Simulation summary

At the DFT-LDA level, perovskite SrTiO3 with 4 Ca for Sr in 8 formula units (one quasi-random cell, (001) film clamped to the lattice of SrMoO3, space group Pm, pseudocubic axes a ≤ b) (remark: not checked against measurements; the perovskite cell's tilts and polarity may come from its cation order; for one orientation of the dopants) shows a mean interoctahedral B–X–B bond angle of 159.1 °. At the r2SCAN+rVV10 level, perovskite SrTiO$_{3}$ with 4 Sr replaced by Ca in a supercell of 8 formula units (single SQS, (001) film under +3% biaxial strain, space group Pm, pseudocubic axes a ≤ b) (remark: not checked against measurements; the perovskite cell's tilts and polarity may come from its cation order; for one orientation of the dopants) shows a mean interoctahedral B–X–B bond angle of 159.5 °.